{"formula": "reaction Zn(C2H5)2(g) + MoO2Br2(g) → Mo(s) + ZnBr2(g) + C2H6(g) + 2 CO(g) + 2 H2(g)", "xc": "rev-vdW-DF2", "remark": "this method missed its lab check, putting depositions too far uphill", "E_elec(products) − E_elec(reactants) [eV]": 1.99, "reaction free energy at 200 °C with each gas at 1 bar [eV]": -0.89, "reaction free energy at 300 °C with each gas at 1 bar [eV]": -1.39, "reaction free energy at 400 °C with each gas at 1 bar [eV]": -1.90}
{"formula": "Sn-substitutional O in freestanding ML SnO", "xc": "dielectric-dependent range-separated hybrid r2SCAN", "remark": "the same atoms are lower as another defect; such values missed their lab check", "transition level ε(2-/1-) measured from the VBM [eV]": 2.75, "transition level ε(2-/1-) measured down from the CBM [eV]": 2.87, "defect level ε(-1/-2) with respect to the vacuum level [eV]": -4.31}
{"formula": "Cu2Al3", "sg": "P-3m1", "case": "Al vacancy", "xc": "DFT-PBEsol", "remark": "the same calculation in r2SCAN missed its lab check on diffusion in compounds; its lowest form is Cu vacancy plus Cu on Al's site", "basal-plane migration energy [eV]": 0.93, "Ea for diffusion in the a–b plane, formation energy included, stoichiometric material at 300 °C [eV]": 1.16, "Em (⊥ c) from the lowest metastable minimum on the path [eV]": 0.63, "activation energy for migration along [001] [eV]": 0.95, "defect formation energy plus migration barrier along the c axis, stoichiometric crystal at 300 °C [eV]": 1.18, "migration barrier along the c axis relative to the lowest metastable state on the path [eV]": 0.65}
{"formula": "Gd/Nb co-substituted Pca2₁ HfO2 (Gd on 3.12% of cation sites, Nb on 3.12% of cation sites)", "case": "stress-free, one Hf30GdNbO64 SQS, homogeneous ferroelectric reversal along the tetragonal-mediated path", "xc": "r2SCAN+rVV10", "remark": "4f levels left out", "volume per cation site (TS) [Å^3]": 33.38, "calculated bandgap energy (at the transition state) [eV]": 3.8}
{"formula": "amorphous In-Ga mixed oxide with a molar In-to-Ga ratio of 1:1", "case": "O atom (bonded to 3 In and 1 Ga; 3.76 Å from the defect) at interstitial H (charge -1; as a hydroxyl; nearest metals Ga at 2.5 Å, In at 2.6 Å, In at 2.8 Å, In at 2.9 Å and In at 3.0 Å)", "xc": "DFT-r2SCAN", "remark": "not checked against measurements; a learned potential made the glass; metals trap two of the electrons, and in HSE06 such forms are almost never as stable as charge +1; includes a lasting rearrangement of the glass; without the cell's charged background, about 0.2 eV higher per unit of positive charge; with the core hole its sign may differ", "initial-state O 1s binding energy relative to the average for oxygen in the defect-free film [eV]": 0.28, "O 1s BE shift (initial state only, same atom, defective minus pristine) [eV]": -0.14}
{"formula": "quartz (silicon(IV) oxide)", "sg": "P3221, no. 154", "case": "N_O-S_O, C1 geometry, q = 0", "xc": "HSE06 at r2SCAN's lattice", "mean separation of the defect's nitrogen atom from 2 neighbouring silicon atoms [angstrom]": 1.685}
{"formula": "glassy Al2O3", "case": "reaction Al-O + H2S → Al-SH + H-O of one molecule with one Al-O bond, single site chosen for a low-energy TS and product: bond length 1.88 Å, Al under attack bound to 5 O, departing O bound to 3 Al with angles of 94° and 131° to that bond", "xc": "r2SCAN+rVV10", "remark": "barely checked against measurements; a learned potential made the glass; other bonds change too; probably about 0.2 eV too low, to judge by coupled cluster on molecules; the search is unsure in glasses with a metal; the attacked bond doesn't fully break; a higher saddle may lie on the way", "ΔE‡ (relative to the separated gas molecule and glass) [eV]": 0.79, "barrier height from the molecule's lowest-energy configuration adjacent to the bond [eV]": 0.32}
{"formula": "free pair of neutral chlorine and xenon atoms", "case": "spin treatment: unrestricted, state: lowest found", "xc": "scalar-relativistic r2SCAN", "N↑ − N↓ at 2.2 Å separation": 1, "N↑ − N↓ at 2.4 Å separation": 1, "N↑ − N↓ at 2.6 Å separation": 1, "N↑ − N↓ at 2.8 Å separation": 1}